[r2SCAN with HSE06 band edges] Ba2N8Si5 in Pmn21, no. 31, O_N defect, Wyckoff site 2a, x = 0, y = 0.8, z = 0.84: (0/+) donor level above the valence band = 3.94 eV, (0/+) donor level below the conduction band = 0.19 eV
[r2SCAN with HSE06 band edges] AlCuSTe in Cc, no. 9, H_i defect: (0/+) donor level above the valence band = 0.78 eV, (0/+) donor level below the conduction band = 1.70 eV, (-/0) acceptor level above the valence band = 0.94 eV, (-/0) acceptor level below the conduction band = 1.54 eV
[r2SCAN+rVV10 with HSE06 band edges] AlAs8In7 in F-43m, no. 216, Ni_In defect, Wyckoff site 4a, x = 0, y = 0, z = 0: (-/0) acceptor level above the valence band = 0.38 eV, (-/0) acceptor level below the conduction band = 0.31 eV
[HSE06] Ba3N2Sb2Sr3 in P63/mmc, no. 194, V_N defect (remark: further charges may be stable): (2+/3+) triple donor level above the valence band = 0.01 eV, (2+/3+) triple donor level below the conduction band = 1.34 eV, (+/2+) double donor level above the valence band = 1.00 eV, (+/2+) double donor level below the conduction band = 0.34 eV
[r2SCAN with HSE06 band edges] CdGaNO in Pca21, no. 29, F_O defect: (0/+) donor level above the valence band = 1.63 eV, (0/+) donor level below the conduction band = 0.02 eV
[r2SCAN+rVV10 with HSE06 band edges] Ba2Se4Si in P21/m, no. 11, F_Se defect, 4f position, fractional coordinates 0.01, 0.51, 0.28: (-/+) transition level above the valence band = 2.19 eV, (-/+) transition level below the conduction band = 1.06 eV
[r2SCAN+rVV10 with HSE06 band edges] SbSe3Y in P21/m, no. 11, V_Sb defect: (3-/2-) triple acceptor level above the valence band = 0.43 eV, (3-/2-) triple acceptor level below the conduction band = 0.91 eV
[r2SCAN+rVV10 with HSE06 band edges] AsCa6PSb2 in P21/c, no. 14, V_Sb defect: (2+/3+) triple donor level above the valence band = 0.35 eV, (2+/3+) triple donor level below the conduction band = 1.34 eV, (+/2+) double donor level above the valence band = 0.84 eV, (+/2+) double donor level below the conduction band = 0.85 eV, (0/+) donor level above the valence band = 1.44 eV, (0/+) donor level below the conduction band = 0.25 eV
[r2SCAN with HSE06 band edges] Ca5Al2P6 in Pbam, interstitial H (remark: further charges may be stable): (-/+) transition level above the valence band = 0.59 eV, (-/+) transition level below the conduction band = 0.60 eV
[r2SCAN+rVV10 with HSE06 band edges] MgCd2ZnTe4 in I-4, Cd vacancy, site 2c at 0 0.5 0.25 (remark: further charges may be stable): (2-/-) double acceptor level above the valence band = 0.92 eV, (2-/-) double acceptor level below the conduction band = 1.22 eV
[r2SCAN with HSE06 band edges] Mg2CdO3 in P-3m1, Cd vacancy: (2-/-) double acceptor level above the valence band = 1.27 eV, (2-/-) double acceptor level below the conduction band = 2.37 eV
[DD-RSH-CAM] As4SiSnZn2 in I-4, no. 82, C_As defect: (-/0) acceptor level above the valence band = 0.02 eV, (-/0) acceptor level below the conduction band = 1.47 eV
[HSE06] diamond cubic silicon, V_Si-Ge_Si complex: (+/2+) double donor level above the valence band = 0.10 eV, (+/2+) double donor level below the conduction band = 1.05 eV, (0/+) donor level above the valence band = 0.18 eV, (0/+) donor level below the conduction band = 0.97 eV, (-/0) acceptor level above the valence band = 0.70 eV, (-/0) acceptor level below the conduction band = 0.45 eV
[r2SCAN with HSE06 band edges] sillimanite (Al2O5Si), Mg_Al defect, Wyckoff site 4a, x = 0, y = 0, z = 0 (remark: further charges may be stable): (-/0) acceptor level above the valence band = 2.08 eV, (-/0) acceptor level below the conduction band = 4.99 eV
[r2SCAN with HSE06 band edges] B6Ge2O16Sr3 in P-1, no. 2, F_O defect, 2i site at (0.19, 0.32, 0.99): (-/+) transition level above the valence band = 4.68 eV, (-/+) transition level below the conduction band = 1.92 eV
[HSE06] La4N2Se3 in C2/c, Se on N's site: (0/+) donor level above the valence band = 2.35 eV, (0/+) donor level below the conduction band = 0.04 eV